Task: estimate the r2SCAN+rVV10 result for ThSc (space group #123) (remark: doubtful: the cell and its end members may not have kept one structure).
Answer: enthalpy of mixing ΔH_mix with respect to pure Fm3̄m thorium and Fm3̄m scandium -7.758 meV atom⁻¹